{"compound": "GeGaAsSe", "space_group": "P3m1", "method": "r²SCAN+D3(BJ)", "theoretical energy band gap [eV]": 0.79}
{"compound": "Ba₂AlNbO₆ (barium aluminum niobate)", "space_group": "#225", "system": "under uniaxial strain of +1% in the [111] direction", "method": "M06-SX", "theoretical energy band gap [eV]": 5.03}
{"compound": "Al₃N₂P", "space_group": "#119", "system": "in the Ga₃N₂P lattice", "method": "DFT-r2SCAN", "theoretical energy band gap [eV]": 0.36}
{"compound": "Al₈P₅Sb₃", "space_group": "#6", "method": "ωB97X", "theoretical energy band gap [eV]": 5.29}
{"compound": "Ru₂Ni₃ intermetallic", "space_group": "#12", "method": "DFT-PBEsol", "theoretical energy band gap [eV]": 0.00}
{"compound": "Mg₄IrCuSn₂ intermetallic", "space_group": "#187", "method": "DFT-HSE06", "theoretical energy band gap [eV]": 0.00}
{"compound": "Rb₂KTlI₄ (rubidium potassium thallium iodide)", "space_group": "#10", "method": "RS-DDH", "theoretical energy band gap [eV]": 5.34}
{"compound": "Pb₄S₄SeSn", "space_group": "#166", "method": "DFT-HSE06", "theoretical energy band gap [eV]": 0.56}
{"compound": "SrGa₂O₄ (strontium gallate)", "space_group": "#227", "system": "in the SrSc₂O₄ lattice", "method": "DFT (LDA)", "theoretical energy band gap [eV]": 1.36, "expt.": "unstrained SrGa2O4 (phase not stated): optical gap 4.7 eV (optical absorption)"}
{"compound": "F₂K₃N₄Na", "space_group": "#8", "method": "DFT-HSE06", "theoretical energy band gap [eV]": 0.00}
{"compound": "NbVO₅ (niobium vanadium oxide)", "space_group": "#40", "system": "ε_biax = +1.2% in the (001) plane", "method": "DFT-HSE06", "theoretical energy band gap [eV]": 3.47}
{"compound": "Cu", "space_group": "Fm-3m", "system": "+1% uniaxial strain along [001]", "method": "DFT-HSE06", "theoretical energy band gap [eV]": 0.00, "expt.": "unstrained Cu (Fm-3m): band gap 0 eV (a metal, no gap)"}